Calculated properties

HSE06 predicts that the Ca interstitial in silicon (Si) (charge 0, spin 1, about C3v symmetry, nucleus: Si with 4 Si at 2.35 to 2.36 Å, 5.99 Å from the atom with the most spin, mean of 3 alike) (remark: probably depends on the cell's size; rough, as it's sensitive to the k-mesh; the isotropic part lacks core polarization) has a ²⁹Si principal hyperfine coupling constant (smallest in magnitude) of -12.5 MHz, a ²⁹Si hyperfine parameter A2 (principal values ordered by magnitude) of -12.6 MHz and a largest-magnitude principal value of the ²⁹Si hyperfine tensor of -12.9 MHz. HSE06 gives a defect pair of an O monovacancy and a C-on-O substitution in β-gallium oxide (at O sites with 3 Ga neighbors (average 1.91 Å) and 4 Ga neighbors (average 2.01 Å), spin moment 0 μB in the 0 charge state and 1 μB in the -1 charge state) (remark: one charge is never the lowest (negative U); such values missed their lab check) a Franck–Condon shift dFC in charge state 0, from the geometry of charge state -1 of 1.72 eV. HSE06 ΔSCF on r2SCAN+rVV10 geometries gives an F atom (bonded to Al of the surface) of reacted F2 (split into 2 × F (on Al)) on pristine AlN (101̄0) facet (surface concentration Γ = 1.08 nm⁻²) (remark: not checked against measurements; other products may be lower) a F 1s core-electron binding energy shift (ΔCEBE) relative to F bound to F in an isolated F₂ molecule of -7.63 eV. HSE06 on r2SCAN geometries gives an O atom (of a hydroxyl; neighbours Ga at 1.83 Å (which has 4 O), Zn at 1.98 Å (4 O); H at 1.002 Å; 1.0 Å from the defect) at an O vacancy holding two H (charge +2; as one H on metal and a hydroxyl; the missing O was bonded to 2 Ga and 1 Zn; nearest metals Ga at 1.9 Å, Ga at 1.9 Å, Ga at 2.9 Å, Zn at 3.0 Å and Zn at 3.3 Å) in amorphous Ga-Zn-O with Ga:Zn = 1:2 (remark: such values missed their lab check; a learned potential made the glass) a nuclear quadrupole coupling constant C_Q of ¹⁷O of 5.75 MHz and an asymmetry parameter η of the electric field gradient tensor of 0.59. PBEsol gives randomly distributed W_Ni substitutional defects in nickel monosilicide (NiSi) (space group #62) (c = 3.1/100 per lattice site, or 6% relative to Ni sites only) an electronic density of states at the Fermi energy, N(EF) of 0.30 states/(eV atom). r2SCAN+rVV10 predicts that SiH2I2 adsorbed on hydroxylated wurtzite ZnO(0001), with 5.6 bridging OH per nm² (coverage 0.92 per nm², intact) (remark: not checked against measurements; the slab has an unscreened polarization field; at best metastable, as a reacted form is lower in r2SCAN+rVV10; a bond of the surface opens) has an adsorption energy (negative if bound) of -1.76 eV. HSE06 predicts that a Ge vacancy near the SiO₂/Si₀.₅Ge₀.₅(001) interface (Si₀.₅Ge₀.₅ strained to Si) (z = 9.1 Å into Si₀.₅Ge₀.₅, with z = 0 at interface 2, site surrounded by 2 Ge and 2 Si nearest neighbours) (remark: one site in one model) has a net spin moment, q = -4 of 0.00 μB and a minimum Si-Ge distance across the vacancy (q = -4) of 2.86 Å. HSE06 (partly with r2SCAN force constants) + T-matrix gives interstitial C in BN (space group F-43m) (charge +1, 1 unpaired electron) (remark: not checked against measurements; the defect's scattering is probably a little low; a charged defect's resonance can depend on the cell's size; leaves out scattering by the defect's spin or reorientation; from a small supercell, whose images affect the defect strongly) a minimum resonant phonon-scattering frequency, sharp or broad, from the phase shifts δ(ω) of 11 THz. rev-vdW-DF2 on r2SCAN+rVV10 geometries gives one Se atom on free-standing monolayer 1H-MoS₂ with a double S vacancy spanning both faces at minimum separation (remark: barely checked against measurements) an adsorption energy E_ads at the most favourable site (referenced to the free atom, positive means bound) of 5.19 eV and an energy of the most stable site referenced to the pristine-sheet adatom of -3.55 eV. PBEsol ΔSCF on r2SCAN+rVV10 geometries gives a surface Hf atom (bonded to 5 O and F, and to Cl of the adsorbate; 3.4 Å below the adsorbate-free surface's top heavy atom) beside intact adsorbed SiMe3Cl on amorphous HfO2 with 6.7 F per nm² (coverage 0.84 per nm²) (remark: its lab check passed, but had no case like this; one small patch, and a learned potential made the glass; the surface is metastable, as it has a lower form; less sure for a transition metal in a compound) a Hf 4f7/2 BE shift from the substrate signal of 0.64 eV. r2SCAN with semicore states predicts that a Ga atom (bonded to 4 O at 1.82 to 1.86 Å) (the 3rd highest in coupling of 3 such) in amorphous Ga-Zn-O with Ga:Zn = 5:1 (non-defective cell, melt-quench realization 3) (remark: such values missed their lab check; a learned potential made the glass) has a ⁷¹Ga C_Q of -11.4 MHz. rev-vdW-DF2 gives the transition state for S diffusion into Si-terminated TaSi₂(101̄2) (1.0 S atoms per nm², between the lowest-energy site up to 2.15 Å below the surface and the lowest-energy site 2.15–4.3 Å below it) (remark: the saddle leads to a state with a displaced host atom) a vertical position of S above the clean surface's outermost atoms of -3.67 Å, a nearest-neighbor S–Si distance of 2.19 Å, a nearest-neighbor S–Ta distance of 2.24 Å and a net Bader charge of S of -1.29 e.